Formula & System & Theory & Remark & Average initial-state Zr 3d core-level shift relative to the mean line in amorphous ZrO2 3 to 5.5 Å from the metal [eV] & Lowest Zr 3d binding energy shift without final-state screening, with zero at the mean line in amorphous ZrO2 at a distance of 3 to 5.5 Å from the metal [eV] & Highest zirconium 3d core-level binding-energy shift (initial state) from the average over the amorphous ZrO2 region 3 to 5.5 Å from the metal [eV] \\
\hline
metal-insulator-metal stack (amorphous ZrO2, TiN(001) electrodes) & model's 5 Zr atoms bonded to eight O in the amorphous ZrO2 in a stack & PBEsol on r2SCAN geometries & atoms' shifts narrowly missed their lab check; one small model of the interface; the stack has a lower, rebuilt form; the shift's zero is unsure by a few tenths of an eV & 0.05 & -0.51 & 0.47 \\